{"formula": "YScGa₃ intermetallic", "sg": "Cmcm", "xc": "r²SCAN", "formation energy from the elements [eV per atom]": -0.73}
{"formula": "Cd₃ZnP₈ (cadmium zinc phosphide)", "sg": "P2₁", "xc": "r²SCAN", "ion-clamped dielectric constant (r²SCAN)": 8.97}
{"formula": "SrPa2O6", "sg": "P-31m", "xc": "HSE06", "calculated minimum direct energy gap [eV]": 5.42, "calculated band gap with SOC [eV]": 4.86}
{"formula": "Dy₂O₃ (dysprosium oxide)", "sg": "R3̄c", "case": "(112̄0) facet", "xc": "r²SCAN", "surface formation energy [J/m2]": 1.56}
{"formula": "Zr₄BN", "sg": "Imma", "xc": "r²SCAN", "total magnetic moment per atom [μ_B/atom]": 0.00}
{"formula": "wurtzite BeSe", "case": "interstitial hydrogen", "xc": "the study of a defect (r2SCAN, against HSE06's band edges)", "defect formation energy at mid-gap under the most favorable growth conditions [eV]": 2.12}
{"formula": "BiSn₅Se₆ (bismuth tin selenide)", "sg": "Amm2", "xc": "rev-vdW-DF2", "V/N [Å3/atom]": 27.0}
{"formula": "Cu11Hg4Ge5Te20", "sg": "I-42m", "xc": "r²SCAN", "formation energy from the elements [eV per atom]": -0.14}
{"formula": "La3BiO", "sg": "Pm-3m", "xc": "r2SCAN+rVV10", "ρ [g/cm^3]": 8.29, "energy relative to the most stable decomposition products [meV atom⁻¹]": 99, "E_coh per atom [eV per atom]": 5.33, "density of states at the Fermi energy [per eV per atom]": 1.01}
{"formula": "Cs₂Zr₆Te₉ (cesium zirconium telluride)", "sg": "P6̄2m", "xc": "rev-vdW-DF2", "V/N [Å3/atom]": 31.3}
{"formula": "Mg3NiTi4N8", "sg": "R-3m", "xc": "r²SCAN", "maximum magnetic moment on an individual atom [μB]": 1.49, "volume magnetization μ0M [T]": 0.00, "energy of the lowest non-ferromagnetic order relative to the ferromagnetic state [meV per magnetic atom]": -33}
{"formula": "TaO(PO4)", "sg": "Pnma", "case": "(011) surface", "xc": "r²SCAN", "surface formation energy [J/m2]": 0.98}